Task: estimate the PBE+D3(BJ) result for Ta2W3S5Se5 (Cm).
Answer: density of states within about 0.4 eV of the Fermi level 0.288 states/eV per atom

Q: What does r2SCAN meta-GGA give for ZrTa3Nb4N8 (P3m1) (+1.5% biaxial strain in the (0001) plane)?
A: The density of states within about 0.4 eV of the Fermi level is 0.232 states/eV per atom, the energy relative to the unstrained cell is 10.93 meV/atom and the mean in-plane stress, positive in tension is 10.65 GPa.

Task: estimate the GGA-PBE result for CHf6N5 (C2/m) ([100] axis strained by +1.6%, remaining dimensions unchanged).
Answer: density of states within about 0.4 eV of the Fermi level 0.268 states/eV per atom, energy relative to the unstrained cell 4.762 meV/atom and uniaxial stress, positive in tension 7.965 GPa

Task: estimate the r2SCAN meta-GGA result for Li8O6W (R-3) (remark: doubtful).
Answer: density of states within about 0.4 eV of the Fermi level 0.429 states/eV per atom

Task: estimate the GGA-PBEsol result for NbO8V3 (Cmmm).
Answer: density of states within about 0.4 eV of the Fermi level 0.444 states/eV per atom, spin polarisation near the Fermi level 80.70 % and largest spin moment on one atom 1.024 μB

Task: estimate the DFT-LDA result for Li6In5Al (P3m1) (at 2.5 GPa).
Answer: density of states within about 0.4 eV of the Fermi level 0.152 states/eV per atom

Task: estimate the GGA-PBE result for CSi (P3m1).
Answer: density of states within about 0.4 eV of the Fermi level 0.116 states/eV per atom

Q: What does r2SCAN meta-GGA give for W4S3Te5 (Pm)?
A: The density of states within about 0.4 eV of the Fermi level is 0.231 states/eV per atom.

Q: What does GGA-PBEsol give for Y3Sc2InSb6 (P3m1)?
A: The density of states within about 0.4 eV of the Fermi level is 0.347 states/eV per atom, the shear modulus (Hill average) is 28.35 GPa, the Young's modulus (Hill average) is 74.19 GPa, the elastic constant C11 is 104.0 GPa, the elastic constant C12 is 36.47 GPa and the elastic constant C13 is 52.69 GPa.

Task: estimate the GGA-PBE result for Ge3W5 (P63/mcm).
Answer: density of states within about 0.4 eV of the Fermi level 0.718 states/eV per atom

Q: What does r2SCAN meta-GGA give for orthorhombic CuSe (ε_[001] = +2.25%, uniaxial)?
A: The density of states within about 0.4 eV of the Fermi level is 0.332 states/eV per atom, the energy relative to the unstrained cell is 3.325 meV/atom and the uniaxial stress, positive in tension is 2.435 GPa.

Task: estimate the GGA-PBEsol result for BiLiPd2 (Pm-3m).
Answer: density of states within about 0.4 eV of the Fermi level 0.382 states/eV per atom

Q: What does GGA-PBEsol give for B7ReY3 (Cmcm) (remark: doubtful)?
A: The density of states within about 0.4 eV of the Fermi level is 0.275 states/eV per atom.

Task: estimate the GGA-PBE result for CuO8Rh4Zn (F-43m).
Answer: density of states within about 0.4 eV of the Fermi level 0.393 states/eV per atom

Q: What does r2SCAN meta-GGA give for B2CuO6Pb2 (R-3m) (P = 12 GPa)?
A: The density of states within about 0.4 eV of the Fermi level is 0.185 states/eV per atom, the spin polarisation near the Fermi level is -99.96 % and the largest spin moment on one atom is 0.706 μB.

Q: What does PBE+D3(BJ) give for Ga4PbTe7 (P-3m1) (biaxially strained by -4.5% in the (0001) plane, cell otherwise fixed)?
A: The density of states within about 0.4 eV of the Fermi level is 0.406 states/eV per atom and the mean in-plane stress, positive in tension is -6.492 GPa.

Task: estimate the DFT-LDA result for AuGaTe2 (P-6m2).
Answer: density of states within about 0.4 eV of the Fermi level 0.467 states/eV per atom

Task: estimate the PBE+D3(BJ) result for Au4Ga4SSe7 (P3m1) (P = 2 GPa).
Answer: density of states within about 0.4 eV of the Fermi level 0.492 states/eV per atom

Q: What does GGA-PBEsol give for ordered Ta0.5Nb0.5Co2 (P-6m2) (+2% equibiaxial strain in (0001))?
A: The density of states within about 0.4 eV of the Fermi level is 1.428 states/eV per atom, the spin polarisation near the Fermi level is -8.18 %, the largest spin moment on one atom is 0.828 μB and the mean in-plane stress, positive in tension is 7.891 GPa.

Q: What does GGA-PBEsol give for Al8CoY2 (P4/mmm)?
A: The density of states within about 0.4 eV of the Fermi level is 0.318 states/eV per atom.

Q: What does GGA-PBEsol give for Au2CuSn3 (P-3m1)?
A: The density of states within about 0.4 eV of the Fermi level is 0.344 states/eV per atom.

Task: estimate the GGA-PBE result for HfNbZr2S8 (C222) (remark: doubtful).
Answer: density of states within about 0.4 eV of the Fermi level 0.326 states/eV per atom

Task: estimate the DFT-LDA result for CGe8Sn3 (Pm).
Answer: density of states within about 0.4 eV of the Fermi level 0.148 states/eV per atom

Q: What does r2SCAN+D3(BJ) give for Sn (Pm-3m)?
A: The density of states within about 0.4 eV of the Fermi level is 0.522 states/eV per atom.

Q: What does GGA-PBEsol give for Fe2MnNi9 (Cmmm)?
A: The density of states within about 0.4 eV of the Fermi level is 0.828 states/eV per atom, the spin polarisation near the Fermi level is -34.15 % and the largest spin moment on one atom is 3.227 μB.

Q: What does PBE+D3(BJ) give for AuGa3In2Sb6 (P3m1)?
A: The density of states within about 0.4 eV of the Fermi level is 0.276 states/eV per atom.

Q: What does GGA-PBEsol give for Al6C10Hf3Ti3 (P-3m1) (at the lattice parameters of Hf3V3Al6C10)?
A: The density of states within about 0.4 eV of the Fermi level is 0.119 states/eV per atom.

Task: estimate the DFT-LDA result for BInN2 (Cm) (P = 12 GPa).
Answer: density of states within about 0.4 eV of the Fermi level 0.086 states/eV per atom

Task: estimate the GGA-PBE result for NiPt6Si (P4/mmm).
Answer: density of states within about 0.4 eV of the Fermi level 1.110 states/eV per atom

Q: What does DFT-LDA give for SnSi7 (P21/m) (-0.8% uniaxial strain along [001])?
A: The density of states within about 0.4 eV of the Fermi level is 0.121 states/eV per atom, the energy relative to the unstrained cell is 0.522 meV/atom and the uniaxial stress, positive in tension is -1.071 GPa.

Task: estimate the GGA-PBEsol result for B6C6LaY (R3m) (-1% equibiaxial strain in (0001)).
Answer: density of states within about 0.4 eV of the Fermi level 0.199 states/eV per atom, energy relative to the unstrained cell 0.952 meV/atom and mean in-plane stress, positive in tension -1.523 GPa

Q: What does DFT-LDA give for C3La2 (I-43d) (ε_[111] = -1.5%, uniaxial) (remark: doubtful: the cells may differ in a second way, such as a distortion that only some of them made, so their differences needn't come from the stated change)?
A: The density of states within about 0.4 eV of the Fermi level is 0.587 states/eV per atom.